[PET-MAD-S 1.6 (machine-learned potential)] ordered Ge0.75Sn0.125Si0.125 [Pm, No. 6]: energy of mixing from Ge3Si and Ge3Sn in the Pmn21 structure = 23.95 meV/atom